Computed values

a-InGaZnO4 at a low density of 5.53 g/cm³, O atom (of a hydroxyl; neighbours Zn at 1.97 Å (which has 4 O), In at 2.19 Å (5 O), In at 2.43 Å (4 O); H at 0.981 Å; 0.98 Å from the defect) at interstitial H (charge -1; as a hydroxyl; nearest metals Zn at 2.4 Å, In at 2.5 Å, In at 2.5 Å, In at 2.6 Å and Ga at 2.9 Å) / HSE06 on r2SCAN geometries (remark: such values missed their lab check; a learned potential made the glass; it may ionize in a larger cell; metals trap two of the electrons, and in HSE06 such forms are almost never as stable as charge +1; the sign means little, as η is near 1) / quadrupole coupling C_Q of ¹⁷O -4.84 MHz / field-gradient asymmetry η 0.95